- rhombohedral ordered Cd0.25Hg0.25Zn0.5S [R3m], -1.5% uniaxial strain along [11-20]: HSE06 frequency of the lowest Γ-point optical mode (negative values denote imaginary frequencies) 29.39 cm-1
- monoclinic Rb2KInBr4 (rubidium potassium indium bromide) [P2/m]: PBEsol Debye temperature (elastic) 139.7 K
- orthorhombic CrIrTe (chromium iridium telluride) [Cmcm], +2.4% shear strain between [010] and [001]: r2SCAN+D3(BJ) average nearest-neighbor distance 2.481 Å, min. Te–1NN distance 2.627 Å, largest Te–ligand distance in the first coordination shell 2.758 Å
- Be2Mg2Se3Te [R3m], +1% uniaxial strain along [1-100]: LDA volume 22.3 Å^3/atom
- tetragonal ordered Sr2.5Ca0.5GeO [I4/mmm]: r2SCANh (remark: doubtful: the cell and its end members may not have kept one structure) excess enthalpy over a mechanical mixture of Pm-3m Ca3GeO and Pm-3m Sr3GeO 12.72 meV atom⁻¹
- orthorhombic BeCd3Se2Te2 [Pmm2], on the lattice of BeHg3Se2Te2: PET-OMat-S+D3(BJ) (machine-learned potential) frequency of the lowest Γ-point optical mode (negative values denote imaginary frequencies) 25.44 cm-1
- monoclinic NiPt4 intermetallic [C2/m]: PBEsol N(E) within ~0.4 eV of EF 1.455 states/eV per atom, spin polarization P close to the Fermi level -19.68 %, frequency of the highest optical mode at Γ in the computed cell 258.9 cm-1, maximum site-projected spin moment 0.791 μB
- rutile PbO2, +0.5% biaxial strain in the (110) plane: PET-MAD-S 1.6+D3(BJ) (machine-learned potential) strain energy Es 0.821 meV atom⁻¹, avg. in-plane stress (+ = tension) 1.851 GPa